Calculated properties

| Compound | Space group | Case | Functional | Remark | Result |
|---|---|---|---|---|---|
| F* on GaN(10$\bar{1}$0) (1 OH per top-layer Ga, 1 H per top-layer N) | - | at an adsorbate coverage of 1.01 per square nanometre | r2SCAN+rVV10 | not checked against measurements; a bond of the surface opens | energy of adsorption, negative when adsorption is favorable -1.99 eV; E(adsorbate/surface) − E(surface) − ½E(F$_2$) -1.13 eV |
| monoclinic Hf$_{0.5}$Zr$_{0.5}$O$_2$ (P21/c) alloyed with Y and Ta at 3.12% and 3.12% of the metal sites, respectively | - | no applied stress, one SQS realization with cell contents Hf$_{15}$Zr$_{15}$YTaO$_{64}$ | DFT-PBEsol | not checked against measurements | average high-frequency dielectric constant ε$_∞$ 5.14 |
| CoSi$_2$ | Fm$\bar{3}$m | isolated 1.84 nm thick (111) slab, 18-atomic-layer slab, Si-terminated on both sides, unrelaxed spacing of 0.77 Å to the subsurface Co layer, ordered O adlayer of 8.2 atoms/nm² on the top surface | DFT-r2SCAN | - | relaxed d_1,2 (top layer = 1) 0.754 Å; relaxed d_2,3 (top layer = 1) 0.825 Å; relaxed d_3,4 (top layer = 1) 1.470 Å |
| perovskite SrTiO3 with 1 La for Sr and 1 Al for Ti in 4 formula units | - | lowest arrangement found, (001) film at +3% biaxial strain, space group P1 | r2SCAN+rVV10 | not checked against measurements; for one orientation of the dopants | normalised weight w_O at the valence band edge 0.96; fractional contribution of titanium to the conduction band edge 0.88; fractional contribution of oxygen to the conduction band edge 0.09 |
| the reaction Zn(C2H5)2* → Zn(C2H5)* + C2H5* on Rh(111) precovered with 6.0 Cl per nm² | - | 1.01 nm² cell | harmonic transition-state theory on rev-vdW-DF2 | this method missed its lab check on clean surfaces' barriers; may be too fast, as any rise to the separated fragments isn't counted | log10 of the forward rate constant in s⁻¹ at 200 °C 12.4; log10 of the forward rate constant in s⁻¹ at 300 °C 12.5; log10 of the forward rate constant in s⁻¹ at 400 °C 12.6 |
| a-InGaZnO (In:Ga:Zn = 5:1:6) | - | Zn atom (bonded to 4 O; 3.50 Å from the defect) at an O vacancy holding one H (charge -1; as H on metal; the missing O was bonded to 2 In and 2 Zn; nearest metals In at 1.6 Å, In at 1.9 Å, In at 2.5 Å, Zn at 2.5 Å and Zn at 2.8 Å) | HSE06 on r2SCAN geometries | such values missed their lab check; a learned potential made the glass; it may ionize in a larger cell; metals trap two of the electrons, and in HSE06 such forms are almost never as stable as charge +1; includes a lasting rearrangement of the glass; the sign means little, as η is near 1 | C_Q (e²qQ/h) of ⁶⁷Zn 10.8 MHz |
| complex of H with a Ge dangling bond (three Ge neighbors) in the vicinity of the Ge(001)/HfO$_2$ interface | - | 0.4 Å deep in Ge, interface 1, top HfO$_2$/Ge(001) interface | DFT-HSE06 | one site in one model; a lower structure may be missing; not checked against measurements | energy released on trapping interstitial hydrogen from 5.3 Å inside the germanium (positive if bound, Fermi energy at the germanium valence band top) 1.56 eV; binding energy E$_b$ vs. H_i located 5.3 Å into the Ge (E$_F$ at mid-gap of Ge, positive = bound) 1.64 eV; binding energy relative to interstitial H at a depth of 5.3 Å in the Ge (positive if bound) with the Fermi level at the Ge conduction band minimum 1.16 eV |
| CNH* → NH* + C* on N/Ti-terminated TiN(100) | - | - | harmonic transition-state theory on r2SCAN+rVV10//rev-vdW-DF2 | the same calculation in rev-vdW-DF2 missed its lab check on barriers | log10 of the forward rate constant in s⁻¹ at 200 °C -1.8; log10 of the forward rate constant in s⁻¹ at 300 °C 0.9; log10 of the forward rate constant in s⁻¹ at 400 °C 2.8; base-10 logarithm of the per-site reverse rate constant in s⁻¹ at 300 °C and unit coverages 6.6 |
| Ta(NH)F$_4$_ad on N-term. ε-TaN(10$\bar{1}$1) | - | - | r2SCAN+rVV10//rev-vdW-DF2 | the same calculation in rev-vdW-DF2 missed its lab check; some starts fell apart, so it may be short-lived | E$_{form}$ using solid Ta and HF, NH$_3$ and H$_2$ gases as references -9.34 eV |
| hydroxylated monoclinic ZrO2(-111), with 4.5 bridging OH per nm² | - | reaction O-H* + O-HfCl3* → (O)2HfCl2* + HCl (later ligand exchange; following O-H* + HfCl4 → O-HfCl3* + HCl; the grafted Hf is bonded to two O and one OH of the surface), 1.33 nm² cell | r2SCAN+rVV10 | not checked against measurements | ΔE$_{rxn}$ (separated products) 2.21 eV; energy of reaction to the separated products, best of the sites examined 1.98 eV; ΔE$_r$ to the adsorbed product state, prior to desorption 1.54 eV; desorption energy of the gaseous product 0.67 eV |
| Ru(0001)-p(2×2)-O (θ = 1/4, hcp sites) | - | F atom (bonded to 2 Ru of the surface) of reacted SF6 (split into F3S (with no bond to the surface) and 3 × F (on Ru)), surface concentration Γ = 0.99 nm⁻² | r2SCAN ΔSCF on r2SCAN+rVV10 geometries | not checked against measurements; other products may be lower | ΔE$_B$(F 1s) relative to S-bonded F in SF$_6$ gas with the surface's pre-adsorption work function added -6.75 eV; initial-state contribution to the F 1s core-level shift relative to F bonded to S in gas-phase SF$_6$, with the work function of the adsorbate-free surface added -2.25 eV; electronic relaxation part of the work-function-corrected fluorine 1s XPS shift vs. F attached to S in SF$_6$ vapour (Φ of the adsorbate-free surface added) -4.50 eV |
| the gas-phase reaction CH3CHCCCH2 → CH2CCCH + CH3 | - | - | r2SCAN-D4//PBE0-D3(BJ) | not checked against measurements | Δ$_r$H(298 K) 321.4 kJ/mol |
| gaseous SOCl | - | name: chlorooxosulfur | r2SCAN-D4//ωB97X-D3(BJ) | not checked against measurements | vertical ionization energy 9.72 eV; IE_ad 9.61 eV; E(neutral) − E(anion) with both at the neutral equilibrium geometry 1.26 eV |
| gas-phase reaction BeH2 → BeH + H | - | - | ωB97M-V//PBE0-D3(BJ) | not checked against measurements | enthalpy of bond dissociation at 298 K 405.5 kJ/mol; Gibbs energy change on reaction at 298 K and 1 bar 371 kJ/mol; Gibbs energy change on reaction at 500 K and 1 bar 347 kJ/mol; Gibbs energy change on reaction at 700 K and 1 bar 322 kJ/mol |
| amorphous SiO2 with 4.1 F per nm² | - | etch step (*O)SiF3 + HCl(g) → *OH + SiClF3(g) (HCl breaking the last Si-O back bond; once the site has reacted with 1 HF), at the Si that starts bonded to F at 1.56, F at 1.57, F at 1.57 and O at 1.61 Å, whose 1.61 Å bond breaks, 1.45 nm² cell | transition-state theory on HSE06-D3(BJ)//r2SCAN+rVV10 with a CCSD(T) cluster correction | r2SCAN+rVV10 missed its lab check on barriers; one patch of a glass that a learned potential made; one site of one small amorphous model; the surface is metastable, as it has a lower form | log10 of the reaction rate per free site in s⁻¹ from the gas phase at 1 Torr and 25 °C -21.8; log10 of the reaction rate per free site in s⁻¹ from the gas phase at 1 Torr and 250 °C -11.4; log10 of the reaction rate per free site in s⁻¹ from the gas phase at 1 Torr and 600 °C -5.8; log₁₀ of the surface reaction rate constant k (s⁻¹) from the adsorbed state at 25 °C -15.1 |
| monoclinic Ga$_2$O$_3$ | - | Mg–F complex (MgGa–FO), charge-state-specific ground-state geometry | DFT-r2SCAN | not checked against measurements | minimum principal component of the elastic dipole tensor for q = 0 (positive = expansive) 2.8 eV; intermediate eigenvalue of the elastic dipole tensor in charge state 0 (positive for lattice expansion) 3.5 eV; largest eigenvalue of the defect force-dipole tensor at charge 0 (positive when the defect expands the lattice) 5.1 eV |
| aqueous CH3N5 | - | singlet, protonated at ring N; ligand, in any protonation state: 5-aminotetrazolate | ωB97M-V/SMD//B3LYP-D4 with no outer waters | - | IAO partial charge of the most negatively charged donor atom -0.41 e; highest IAO charge on any H atom 0.383 e |
| a free-standing (001) film of 4 cation layers cut from polar orthorhombic (Pca21) HfO2 | - | polar axis c, with 1 × (OH⁻ added on the positive face and H⁺ added on the negative face) per 26 Å² cell | HSE06 on r2SCAN+rVV10 geometries | not checked against measurements; sensitive to the arrangement of H | E$_{vac}$(P+ face) − E$_{vac}$(P− face) 0.00 eV |
| zinc-blende Si$_{0.5}$Ge$_{0.5}$ | F$\bar{4}$3m | Nb at the Si position (NbSi), chemically ordered alloy, total spin moment of 0 μ_B in the +1 charge state and 1 μ_B in the 0 charge state | DD-r2SCAN | one vibration describes it poorly; such barriers missed their lab check, and real ones can be far lower | classical h⁺ capture barrier (CCD curve crossing, q$_{initial}$ = 0) 0.27 eV |
| Ir | Fm$\bar{3}$m | isolated 1.09 nm thick (110) slab, 8-atomic-layer slab, ordered F adsorption on the top side at a coverage of 9.5 × 10¹⁴ atoms/cm² | PBEsol on rescaled r2SCAN geometries | functionals differ widely on its moments | maximum magnetic moment per atomic site 0.00 Bohr magnetons |
| gas-phase dissociative electron attachment e⁻ + GeCl3(NHtBu) → GeCl3 + NHtBu⁻ | - | - | ωB97M-V//ωB97X-D3(BJ) | not checked against measurements | thermodynamic energy threshold E$_{thr}$ at 0 K 2.64 eV |
| Si$_{32}$C$_{16}$O$_{48}$H$_{32}$ supercell representing OSG (SiCOH) with one CH$_2$ bridge per three oxygen bridges | - | reaction Si-C + NH3 → Si-NH2 + H-C of one molecule with one Si-C bond, attack at the Si of one SiO2C2 unit, 1.87 Å bond taken as typical, leaving C attached to 2 H and 2 Si at 109°, 110° and 111° to this bond | rev-vdW-DF2 on r2SCAN+rVV10 geometries | the same calculation in r2SCAN+rVV10 missed its lab check on reaction energies; the glass is a bond-switching model | E(product) − E(empty glass) − E(free molecule) 0.16 eV |
| gas-phase reaction Y(NEt2)3 + NH3 → Y(NH2)(NEt2)2 + HNEt2 | - | - | ωB97M-V//PBE0-D3(BJ) | not checked against measurements; the saddle lies below the separated products; the reactants first form a complex; the barrier from the reactants' complex may be much higher | ΔH‡ (298 K), one step, relative to separated reactants -52.0 kJ/mol; activation Gibbs energy ΔG‡ at 298 K and 1 bar for a single step, with separated reactants as the zero of energy -9 kJ/mol; activation Gibbs energy ΔG‡ at 500 K and 1 bar for a single step, with separated reactants as the zero of energy 21 kJ/mol; activation Gibbs energy ΔG‡ at 700 K and 1 bar for a single step, with separated reactants as the zero of energy 50 kJ/mol |
| entrance complex for the TaF$_4$ + HF abstraction channel of the gas-phase H + TaF$_5$ reaction | - | spin multiplicity 2 | ωB97X-D3(BJ) | - | relative entropy at 298 K and 1 bar (vs. separated reactants) -44.8 J/(mol K); overall charge on the first reactant's atoms by Hirshfeld (stockholder) partitioning -0.01 e; total spin population on the atoms of the first reactant 0.01 |
| reaction Mo((CH3)3CN)2Cl2* + Zn* → Mo((CH3)3CN)2Cl* + ZnCl* on Mo(110) | - | - | r2SCAN+rVV10//rev-vdW-DF2 | this method puts whole depositions too far uphill | energy change of the surface reaction, each species adsorbed on its own 0.46 eV |
| a free-standing (101) film of 5 cation layers cut from polar orthorhombic (Pca21) Hf0.5Zr0.5O2 | - | polar axis c, Hf and Zr in alternate planes, bare | r2SCAN+rVV10 | not checked against measurements; it may have no barrier to the lower form; only metastable | cation Bader charge averaged over cation layer 1 (layer 1 at the positive polar face) 2.58 e; cation Bader charge averaged over cation layer 2 (layer 1 at the positive polar face) 2.65 e; cation Bader charge averaged over cation layer 3 (layer 1 at the positive polar face) 2.67 e; cation Bader charge averaged over cation layer 4 (layer 1 at the positive polar face) 2.65 e; cation Bader charge averaged over cation layer 5 (layer 1 at the positive polar face) 2.58 e |
| 4H-SiC | P6$_3$mc | O–As complex (OC–AsSi), 4H polytype, charge +2, spin 1/2, on the hexagonal site of C and the quasi-cubic site of Si, about Cs symmetry, nucleus: C with 3 Si at 1.89 to 1.91 Å and 1 As at 1.90 Å, 1.9 Å from the atom with the most spin, mean of 2 alike | PBEsol on HSE06 geometries | - | ¹³C Fermi contact term a 7.55 MHz; anisotropic ¹³C HFC A$_{aniso}$ (A∥ = A$_{iso}$ + 2A_aniso) 7.64 MHz; atomic spin population (Voronoi partitioning) 0.073 electrons |
| gaseous VO(OiPr) | - | name: isopropoxooxovanadium | ωB97X-D3(BJ) | - | minimum center–ligand bond length r(V–O) 1.593 Å; longest center-to-ligand V–O distance 1.834 Å; angle between two V–O bonds 155 deg |
| wurtzite CoO(0001) with 5.7 bridging OH per nm² (a model of cobalt's native oxide) | - | reaction C6H6N* + H* → aniline at a full inhibitor layer of aniline (bound by aniline + OH* → C6H6N* + H2O; 3.6 per nm²), 1.40 nm² cell | transition-state theory on HSE06-D3(BJ)//r2SCAN+rVV10 | r2SCAN+rVV10 missed its lab check on layers' densities and losses; a lower path may exist | Arrhenius activation energy for the forward reaction (250 °C) 0.81 eV; decadic logarithm of the rate constant for the forward step in s⁻¹ at 250 °C 4.9; log10 of the reverse rate constant in s⁻¹ at 250 °C 12.7 |
| formation of the O⁺ fragment ion from gaseous HCOOH⁺ by neutral loss of HOCH | - | parent molecule: formic acid | ωB97M-V//ωB97X-D3(BJ) | not checked against measurements | energy change on dissociation at 0 K 10.16 eV |
| single F adatom on a freestanding 1T-HfS$_2$ monolayer | - | - | r2SCAN+rVV10 | depends on the cell's size; the same atoms are lower as another defect; one charge is never the lowest in HSE06 (negative U); such values missed their lab check | ε(0/+) − E$_v$ -0.16 eV; E$_c$ − ε(0/+) 1.78 eV; ε(+1/0) vs. vacuum -6.86 eV |
| a-InGaZnO (In:Ga:Zn = 2:1:1) | - | O atom (bonded to 4 In; 2.61 Å from the defect) at interstitial H (charge -1; as H on metal; nearest metals Zn at 1.6 Å, In at 2.0 Å, In at 2.4 Å, Zn at 2.8 Å and Ga at 3.7 Å) | DFT-r2SCAN | such values missed their lab check; a learned potential made the glass; usually not the lowest form at this charge; includes a lasting rearrangement of the glass | ¹⁷O quadrupolar coupling constant C_Q -2.09 MHz; electric field gradient asymmetry parameter 0.86 |